Simulation summary

We ran r2SCAN on a Si vacancy near the interface of SiO2 on 4H-SiC(11-20) (6.8 Å into the 4H-SiC from interface 1, at a site bonded to 4 C) (remark: one site in one model; the same calculation in HSE06 missed its lab check) and found that its -1/-2 trap level above the valence band edge of 4H-SiC is 2.10 eV and its -2/-3 trap level above the valence band edge of 4H-SiC is 2.50 eV.